Simulation summary

Ir2Si-terminated MnP-type IrSi(101) / 7.3 O atoms per nm² / Ir2Si-terminated MnP-type IrSi(101) junction, stacking from bottom to top, close-packed rows parallel, leads aligned | r²SCAN (remark: an idealized interface; a lower structure may exist) | mean net atomic charge of interlayer O (Bader analysis) -1.70 e | minimum O-Si distance 1.59 Å | minimum O-Ir distance 3.04 Å